Simulation summary

crystal, symmetry, case, method, remark, result
Hf2Ti3MoSi4, Pm, -, vdW-DF-C09, -, density of states within about 0.4 eV of the Fermi level 0.523 states/eV per atom
Au6In, P4/mmm, "cadmium substituting for indium, substituted fraction x = 1/4", r2SCAN+SOC, "doubtful: the k-mesh, or the interpolation on it, may be too coarse", density of states within about 0.4 eV of the Fermi level 0.308 states/eV per atom
Ca3RhGa3Ge2, P-62m, "(10-10) facet, slab thickness = 17.8 Å", BEEF-vdW, -, density of states within about 0.2 eV of the Fermi level 0.611 states/eV per atom
In2V2O7, C2/m, "(110) surface, 15.4 Å film", PET-OMat-S (machine-learned potential), -, surface energy 1.1 J/m²
CoRuP2, P2_1/m, "(001) facet, slab thickness = 5.8 Å", r2SCAN+rVV10, -, work function 5.4 eV
TiTa2NbMo4, R-3m, "(11-20) facet, slab thickness = 4.5 Å", r2SCAN+SOC, doubtful: it includes the strain energy of another functional's geometry, surface energy 2.7 J/m²
4H-tin(IV) sulfide, -, "bismuth substituting for sulfur (site 2 of 2), substituted fraction x = 1/16", r2SCAN+D3(BJ), -, lattice constant a 3.672 Å; lattice constant c 12.22 Å; mean distance from the doped site to its 3 nearest neighbours 2.977 Å; change in volume per atom 3.230 %
Sc2Pt3CuSi4, P-4m2, "neutral vacancy on the platinum sublattice (12-fold site), supercell size: 40 atoms", OFR2, -, density of states within about 0.4 eV of the Fermi level 0.430 states/eV per atom